{"formula": "B3 aluminum antimonide", "case": "substitutional Mn impurity at the Al site, charge -1, 5 unpaired electrons", "xc": "r2SCAN", "on-site IFC of Mn (isotropic) [eV/Å²]": 6.5}